Simulation summary

According to TASK, the carbon interstitial (C_i) in the vicinity of the SiO2–4H-SiC(1-100) interface (0.6 Å into the amorphous SiO2 from interface 2, bonded to 1 O + 1 Si at charge +2, bonded to 3 Si at charge -2) (remark: one site in one model; one charge is only metastable; includes a wider rearrangement of the stack; its rebonding leaves an atom further out short of a bond; the defect moves or rebonds away from this site; the same calculation in HSE06 missed its lab check) has a position of the -1/-2 charge transition level relative to the valence-band maximum of 4H-SiC of 3.02 eV.